{"formula": "CdIn2(001) surface", "sg": "C2/m", "case": "15.2 Å slab", "xc": "PBEsol", "remark": "doubtful", "electronic DOS in a window of about ±0.2 eV centered on the Fermi energy [states/eV per atom]": 0.390}
{"formula": "TaNb2CN2", "sg": "Imm2", "case": "(010) surface, 8.8 Å film", "xc": "PBE", "electronic DOS in a window of about ±0.2 eV centered on the Fermi energy [states/eV per atom]": 0.419}
{"formula": "PtNiSi2(010) surface", "sg": "Pmn21", "case": "5.4 Å slab", "xc": "LDA", "electronic DOS in a window of about ±0.2 eV centered on the Fermi energy [states/eV per atom]": 0.624}
{"formula": "molybdenum(110) surface", "case": "11.2 Å slab", "xc": "r²SCAN", "electronic DOS in a window of about ±0.2 eV centered on the Fermi energy [states/eV per atom]": 0.736}